First-principles data

| Crystal | Space group | Case | Theory | Remark | Result |
|---|---|---|---|---|---|
| Be2Li2O3 | C2/m, no. 12 | - | r2SCAN meta-GGA | - | static dielectric constant 9 |
| NiAcGe2Si | I4mm, no. 107 | compare: mixture | BEEF-vdW against the same mixture | - | energy in BEEF-vdW above the mixture of its competing phases -1 meV per atom |
| Ni2PrNaO6 | R32, no. 155 | - | r2SCAN meta-GGA | 4f moments left out | magnetic moment 0.0 μB/atom |
| Ni3ScB | Pm-3m, no. 221 | - | r2SCAN meta-GGA | - | volume 12 Å³/atom |
| RhLiF4 | I41md, no. 109 | - | Boltzmann equation in r2SCAN | - | mean lattice thermal conductivity at 300 K by the Boltzmann equation in r2SCAN 5.25 W/(m K) |
| Pd2As | P-62m, no. 189 | - | r2SCAN meta-GGA | - | mean ε2 of the transitions between bands from 800 to 2500 nm 32.9; mean absorption of a small sphere in water from 700 to 1350 nm 5.6 μm² per μm³; mean absorption of a small sphere in water from 400 to 700 nm 17.8 μm² per μm³ |
| MoMg2Te2Cl4 | P3m1, no. 156 | - | HSE06 hybrid DFT | - | calculated band gap 1.4 eV |
| In3PS2 | P3m1, no. 156 | - | HSE06 hybrid DFT | - | calculated least direct gap 1.06 eV |
| Ta2InS4 | Imm2, no. 44 | - | r2SCAN with spin-orbit coupling | - | mean spin splitting at the Fermi level in r2SCAN 144 meV |
| hexagonal Laves phase Ir3Mg2Si | - | - | a learned potential, Reuss's bound at 300 K, on a structure that the potential relaxed and DFT didn't | - | Reuss bulk modulus at 300 K by a learned potential 182.4 GPa |
| Os3LaSi2 | P6/mmm, no. 191 | - | r2SCAN meta-GGA | - | density 12.51 g/cm³; energy above competing phases 234 meV/atom; cohesive energy 6.67 eV/atom; states at Fermi level 0.37 per eV per atom |
| H8Si7O3F6 | P1, no. 1 | - | r2SCAN+rVV10 | - | volume 15 Å³/atom |
| β-CrHgO4 | - | - | r2SCAN+rVV10 | - | calculated band gap 1.7 eV |
| CsBr2Cl | R3m | - | r2SCAN+rVV10 with independent particles and HSE06's gap | - | electronic permittivity by independent particles 3.97; spread of the onset of absorption between polarisations 0.00 eV; absorption coefficient at 589 nm 0.00 per μm |
| AuCu3-type Sn3Th | - | - | r2SCAN meta-GGA | - | magnetic moment 0.0 μB/atom |
| NbCsF6 | R-3, no. 148 | - | r2SCAN+rVV10 | - | calculated least direct gap 6.21 eV |
| GaScCs2Cl6 | Fm-3m, no. 225 | - | HSE06 hybrid DFT | - | calculated band gap 3.8 eV |
| Al3Co2Na5O10 | C2/m, no. 12 | - | r2SCAN+rVV10 | - | lowest optical vibration at Γ 134 cm⁻¹; highest vibration at Γ, with the longitudinal shift 758 cm⁻¹ |
| Hg3I | Cmmm | - | r2SCAN+rVV10, for the best-conducting or the mean polarisation | - | photon energy at which transitions between bands give an ε2 of 1 for the best-conducting or the mean polarisation 0.98 eV; energy of the lowest plasmon for the best-conducting or the mean polarisation 1.00 eV |
| AlTiB4 | P6/mmm, no. 191 | - | r2SCAN meta-GGA | - | density 3.84 g/cm³; energy above competing phases 71 meV/atom; cohesive energy 6.03 eV/atom; states at Fermi level 0.28 per eV per atom |
| Cr2BiNaO8 | I-4m2, no. 119 | - | r2SCAN meta-GGA | - | largest coupling of a longitudinal thickness vibration 0.8 %; largest longitudinal piezoelectric strain coefficient 9.0 pC/N; largest longitudinal piezoelectric stress coefficient 0.59 C/m²; largest transverse coefficient e31,f of a clamped film 0.73 C/m²; largest longitudinal piezoelectric voltage coefficient 27.8 mV m/N; largest harvesting figure e31,f²/ε 1.8 GPa |
| AlGe2Se | P-3m1, no. 164 | - | r2SCAN meta-GGA | - | density-of-states mass of the electrons 1.01 mₑ; electron mass in the lightest direction 0.30 mₑ; electron mass in the heaviest direction 0.44 mₑ; electrons' distance to the next band at their edge 0.72 eV; density-of-states mass of the holes 1.46 mₑ; hole mass in the lightest direction 0.30 mₑ |
| OsTeS | Pmn21, no. 31 | - | r2SCAN meta-GGA | without LO-TO splitting | highest zone-center phonon 365 cm-1 |
| Th2Sb2AsS | Pmma | - | phonons alone in r2SCAN, at 300 K | - | mean free path of electrons at 300 K in r2SCAN 14.2 nm |